DFT results

When V_O + H near the interface of m-HfO2(001) on amorphous SiO2 (located in the monoclinic-phase HfO2, 0.8 Å off interface #2) is calculated with TASK (remark: one site in one model; a metastable level in HSE06; the passivant doesn't stay bonded at the defect; includes a wider rearrangement of the stack; the same calculation in HSE06 missed its lab check), the transition level above valence band of monoclinic HfO2 (+2/+1) is 1.23 eV.